First-principles data

Calculations on BaCa2Zn (P4/mmm) with PBEsol yield a ρ_0λ averaged over transport directions of 20.14 10⁻¹⁶ Ω m², an in-plane ρλ product of 18.38 10⁻¹⁶ Ω m², a c-axis resistivity scaling figure of merit (ρ_0λ) of 24.91 10⁻¹⁶ Ω m², a Poisson's ratio (Voigt–Reuss–Hill average) of 0.227, a longitudinal sound velocity v_l (polycrystalline) of 3.276 km s⁻¹ and a transverse wave speed c_T in a polycrystalline solid of 1.947 km s⁻¹.
With PBEsol, we obtain for Ag2 Sr1 Zr1 (No. 123) a ρ_0λ averaged over transport directions of 12.88 10⁻¹⁶ Ω m², an in-plane ρλ product of 9.706 10⁻¹⁶ Ω m², a c-axis resistivity scaling figure of merit (ρ_0λ) of 37.16 10⁻¹⁶ Ω m² and a Poisson's ratio (Voigt–Reuss–Hill average) of 0.358.
With PBEsol, we obtain for B1 Hf1 S1 Ti1 (No. 160) a ρ_0λ averaged over transport directions of 14.86 10⁻¹⁶ Ω m², an in-plane ρλ product of 11.47 10⁻¹⁶ Ω m², a c-axis resistivity scaling figure of merit (ρ_0λ) of 36.33 10⁻¹⁶ Ω m², a Poisson's ratio (Voigt–Reuss–Hill average) of 0.209, a longitudinal sound velocity v_l (polycrystalline) of 6.279 km s⁻¹ and a transverse wave speed c_T in a polycrystalline solid of 3.809 km s⁻¹.
Calculations on Ga1 P1 Ti2 (No. 166) with PBEsol yield a ρ_0λ averaged over transport directions of 19.58 10⁻¹⁶ Ω m², an in-plane ρλ product of 19.82 10⁻¹⁶ Ω m², a c-axis resistivity scaling figure of merit (ρ_0λ) of 19.11 10⁻¹⁶ Ω m², a Poisson's ratio (Voigt–Reuss–Hill average) of 0.339, a longitudinal sound velocity v_l (polycrystalline) of 5.834 km s⁻¹ and a transverse wave speed c_T in a polycrystalline solid of 2.877 km s⁻¹.
Calculations on cobalt monoboride (No. 194) (in the unit cell of IrB) with r2SCAN yield a ρ_0λ averaged over transport directions of 18.36 10⁻¹⁶ Ω m², an in-plane ρλ product of 25.44 10⁻¹⁶ Ω m² and a c-axis resistivity scaling figure of merit (ρ_0λ) of 11.79 10⁻¹⁶ Ω m².
Calculations on TaNi (P4/nmm) with PBEsol yield a ρ_0λ averaged over transport directions of 10.20 10⁻¹⁶ Ω m², an in-plane ρλ product of 9.060 10⁻¹⁶ Ω m², a c-axis resistivity scaling figure of merit (ρ_0λ) of 13.61 10⁻¹⁶ Ω m², a Poisson's ratio (Voigt–Reuss–Hill average) of 0.332, a longitudinal sound velocity v_l (polycrystalline) of 4.949 km s⁻¹ and a transverse wave speed c_T in a polycrystalline solid of 2.480 km s⁻¹.
With PBEsol, we obtain for As1 Cu1 Ge1 P1 (No. 160) a ρ_0λ averaged over transport directions of 18.98 10⁻¹⁶ Ω m², an in-plane ρλ product of 15.81 10⁻¹⁶ Ω m², a c-axis resistivity scaling figure of merit (ρ_0λ) of 31.65 10⁻¹⁶ Ω m², a Poisson's ratio (Voigt–Reuss–Hill average) of 0.339, a longitudinal sound velocity v_l (polycrystalline) of 4.880 km s⁻¹ and a transverse wave speed c_T in a polycrystalline solid of 2.411 km s⁻¹.
With PBEsol, we obtain for Ag2 La1 (No. 139) a ρ_0λ averaged over transport directions of 13.11 10⁻¹⁶ Ω m², an in-plane ρλ product of 11.96 10⁻¹⁶ Ω m², a c-axis resistivity scaling figure of merit (ρ_0λ) of 16.23 10⁻¹⁶ Ω m² and a Poisson's ratio (Voigt–Reuss–Hill average) of 0.385.
Calculations on Ag1 Au1 La1 Pt1 (No. 160) with PBEsol yield a ρ_0λ averaged over transport directions of 17.14 10⁻¹⁶ Ω m², an in-plane ρλ product of 13.94 10⁻¹⁶ Ω m², a c-axis resistivity scaling figure of merit (ρ_0λ) of 31.76 10⁻¹⁶ Ω m², a Poisson's ratio (Voigt–Reuss–Hill average) of 0.368, a longitudinal sound velocity v_l (polycrystalline) of 3.290 km s⁻¹ and a transverse wave speed c_T in a polycrystalline solid of 1.501 km s⁻¹.
With PBEsol, we obtain for Ag1 Cu1 Zr1 (No. 107) a ρ_0λ averaged over transport directions of 22.85 10⁻¹⁶ Ω m², an in-plane ρλ product of 17.53 10⁻¹⁶ Ω m², a c-axis resistivity scaling figure of merit (ρ_0λ) of 58.25 10⁻¹⁶ Ω m² and a Poisson's ratio (Voigt–Reuss–Hill average) of 0.410.
With PBEsol, we obtain for Au1 Ca2 Sb1 (No. 123) a ρ_0λ averaged over transport directions of 22.83 10⁻¹⁶ Ω m², an in-plane ρλ product of 46.15 10⁻¹⁶ Ω m², a c-axis resistivity scaling figure of merit (ρ_0λ) of 11.35 10⁻¹⁶ Ω m², a Poisson's ratio (Voigt–Reuss–Hill average) of 0.312, a longitudinal sound velocity v_l (polycrystalline) of 3.482 km s⁻¹ and a transverse wave speed c_T in a polycrystalline solid of 1.819 km s⁻¹.
With PBEsol, we obtain for BaLa2Cu (P4mm) a ρ_0λ averaged over transport directions of 15.00 10⁻¹⁶ Ω m², an in-plane ρλ product of 14.67 10⁻¹⁶ Ω m², a c-axis resistivity scaling figure of merit (ρ_0λ) of 15.70 10⁻¹⁶ Ω m², a Poisson's ratio (Voigt–Reuss–Hill average) of 0.246, a longitudinal sound velocity v_l (polycrystalline) of 2.724 km s⁻¹ and a transverse wave speed c_T in a polycrystalline solid of 1.580 km s⁻¹.
With PBEsol, we obtain for Cu1 Pt2 Y1 (No. 123) a ρ_0λ averaged over transport directions of 28.48 10⁻¹⁶ Ω m², an in-plane ρλ product of 31.23 10⁻¹⁶ Ω m², a c-axis resistivity scaling figure of merit (ρ_0λ) of 24.21 10⁻¹⁶ Ω m², a Poisson's ratio (Voigt–Reuss–Hill average) of 0.320, a longitudinal sound velocity v_l (polycrystalline) of 4.284 km s⁻¹ and a transverse wave speed c_T in a polycrystalline solid of 2.202 km s⁻¹.
Calculations on Cu1 Ni2 Ta1 (No. 139) with PBEsol yield a ρ_0λ averaged over transport directions of 18.96 10⁻¹⁶ Ω m², an in-plane ρλ product of 20.21 10⁻¹⁶ Ω m², a c-axis resistivity scaling figure of merit (ρ_0λ) of 16.86 10⁻¹⁶ Ω m², a Poisson's ratio (Voigt–Reuss–Hill average) of 0.347, a longitudinal sound velocity v_l (polycrystalline) of 5.195 km s⁻¹ and a transverse wave speed c_T in a polycrystalline solid of 2.515 km s⁻¹.
With PBEsol, we obtain for Mg1 Sc2 Zn1 (No. 99) a ρ_0λ averaged over transport directions of 11.38 10⁻¹⁶ Ω m², an in-plane ρλ product of 9.174 10⁻¹⁶ Ω m², a c-axis resistivity scaling figure of merit (ρ_0λ) of 21.89 10⁻¹⁶ Ω m², a Poisson's ratio (Voigt–Reuss–Hill average) of 0.237, a longitudinal sound velocity v_l (polycrystalline) of 5.435 km s⁻¹ and a transverse wave speed c_T in a polycrystalline solid of 3.189 km s⁻¹.
With PBEsol, we obtain for Ag1 Ni1 Ti2 (No. 123) a ρ_0λ averaged over transport directions of 6.745 10⁻¹⁶ Ω m², an in-plane ρλ product of 5.941 10⁻¹⁶ Ω m², a c-axis resistivity scaling figure of merit (ρ_0λ) of 9.248 10⁻¹⁶ Ω m², a Poisson's ratio (Voigt–Reuss–Hill average) of 0.347, a longitudinal sound velocity v_l (polycrystalline) of 5.253 km s⁻¹ and a transverse wave speed c_T in a polycrystalline solid of 2.541 km s⁻¹.
Calculations on Mg1 Rh2 W1 (No. 123) with r2SCAN yield a ρ_0λ averaged over transport directions of 7.820 10⁻¹⁶ Ω m², an in-plane ρλ product of 8.191 10⁻¹⁶ Ω m², a c-axis resistivity scaling figure of merit (ρ_0λ) of 7.172 10⁻¹⁶ Ω m², a Poisson's ratio (Voigt–Reuss–Hill average) of 0.266, a longitudinal sound velocity v_l (polycrystalline) of 5.180 km s⁻¹ and a transverse wave speed c_T in a polycrystalline solid of 2.927 km s⁻¹.
With r2SCAN, we obtain for B2 YIr (Pm-3m) a ρ_0λ averaged over transport directions of 22.48 10⁻¹⁶ Ω m².
With PBEsol, we obtain for Cu1 Mo2 (No. 139) a ρ_0λ averaged over transport directions of 8.153 10⁻¹⁶ Ω m², an in-plane ρλ product of 7.953 10⁻¹⁶ Ω m², a c-axis resistivity scaling figure of merit (ρ_0λ) of 8.585 10⁻¹⁶ Ω m², a Poisson's ratio (Voigt–Reuss–Hill average) of 0.360, a longitudinal sound velocity v_l (polycrystalline) of 5.720 km s⁻¹ and a transverse wave speed c_T in a polycrystalline solid of 2.678 km s⁻¹.
With PBEsol, we obtain for Cd1 N1 Zr2 (No. 160) a ρ_0λ averaged over transport directions of 15.60 10⁻¹⁶ Ω m², an in-plane ρλ product of 14.03 10⁻¹⁶ Ω m², a c-axis resistivity scaling figure of merit (ρ_0λ) of 20.07 10⁻¹⁶ Ω m², a Poisson's ratio (Voigt–Reuss–Hill average) of 0.279, a longitudinal sound velocity v_l (polycrystalline) of 5.367 km s⁻¹ and a transverse wave speed c_T in a polycrystalline solid of 2.970 km s⁻¹.
With PBEsol, we obtain for Ag2 Au1 In1 (No. 139) a ρ_0λ averaged over transport directions of 9.914 10⁻¹⁶ Ω m², an in-plane ρλ product of 9.206 10⁻¹⁶ Ω m², a c-axis resistivity scaling figure of merit (ρ_0λ) of 11.72 10⁻¹⁶ Ω m² and a Poisson's ratio (Voigt–Reuss–Hill average) of 0.393.
With PBEsol, we obtain for Hf1 P2 Y1 (No. 166) a ρ_0λ averaged over transport directions of 13.89 10⁻¹⁶ Ω m², an in-plane ρλ product of 13.80 10⁻¹⁶ Ω m², a c-axis resistivity scaling figure of merit (ρ_0λ) of 14.08 10⁻¹⁶ Ω m², a Poisson's ratio (Voigt–Reuss–Hill average) of 0.239, a longitudinal sound velocity v_l (polycrystalline) of 5.623 km s⁻¹ and a transverse wave speed c_T in a polycrystalline solid of 3.292 km s⁻¹.
With PBEsol, we obtain for Pd2 Pt1 Zr1 (No. 123) a ρ_0λ averaged over transport directions of 44.97 10⁻¹⁶ Ω m², an in-plane ρλ product of 42.15 10⁻¹⁶ Ω m², a c-axis resistivity scaling figure of merit (ρ_0λ) of 51.92 10⁻¹⁶ Ω m², a Poisson's ratio (Voigt–Reuss–Hill average) of 0.302, a longitudinal sound velocity v_l (polycrystalline) of 5.116 km s⁻¹ and a transverse wave speed c_T in a polycrystalline solid of 2.724 km s⁻¹.
With PBEsol, we obtain for Ir1 Ni1 (No. 123) (in the unit cell of IrRh) a ρ_0λ averaged over transport directions of 5.121 10⁻¹⁶ Ω m², an in-plane ρλ product of 4.896 10⁻¹⁶ Ω m² and a c-axis resistivity scaling figure of merit (ρ_0λ) of 5.641 10⁻¹⁶ Ω m².